Crystal; Symmetry; Functional; Rigidity modulus [GPa]; Elastic modulus (E) [GPa]
Cu3TaS4; I-42m; r2SCAN meta-GGA; 23; 63
Ti6Ge5; Ibam; GGA-PBEsol; 94; 230
FeV2O6; P-1; r2SCAN+U; 48; 123
Li2SnI6; P-31m; r2SCAN+rVV10; 7; 18
IrPt5; P-3m1; r2SCAN meta-GGA; 75; 207
In5SnSb3Te; P1; r2SCAN meta-GGA; 20; 51
MnIn8V7O32; Fmm2; r2SCAN meta-GGA; 45; 115
CaLaMnFeO6; Pc; r2SCAN+U; 95; 244
Ti8CN4; P-4m2; GGA-PBEsol; 118; 299
MgZn3O4; Cm; r2SCAN meta-GGA; 44; 120
InRuO4; P2_1/c; r2SCAN+rVV10; 81; 214
CuPt-ordered GaAlAs2; R3m; r2SCAN meta-GGA; 46; 115